Simulation summary

Q: What does PBEsol give for a neutral Y vacancy defect in Cd2YSbO6 (R3, rhombohedral) (40-atom cell)?
A: The computed largest energy gap near the Fermi level is 1.654 eV and the computed HOMO-LUMO gap is 0.000 eV.

Task: estimate the HSE06 result for a neutral Zn-on-Y antisite defect (next to 2 Se, 3 Te and 1 Zn) in ZnY8Te4Se3 (R-3m, rhombohedral) (32-atom cell).
Answer: electronic DOS in a window of about ±0.4 eV centered on the Fermi energy 0.330 states/eV per atom